First-principles data

* cubic SrTiO<sub>3</sub>, Bi-for-Ti substitution (BiTi), 1-in-8 replacement: DFT (PBE) lattice parameter along the a axis 3.995 Å, ⟨d⟩ from the doped site to its 6 NNs 2.127 Å, per-atom volume change ΔV/V<sub>0</sub> 4.521 %
* monoclinic InAlN<sub>2</sub> [Cm], O-for-N substitution (ON) (site 1 of 4), 6.25% O doping: DFT (PBEsol) lattice parameter along the a axis 12.15 Å, lattice parameter b 3.304 Å, unit-cell edge length c 5.794 Å, ⟨d⟩ from the doped site to its 4 NNs 2.093 Å, per-atom volume change ΔV/V<sub>0</sub> 0.594 %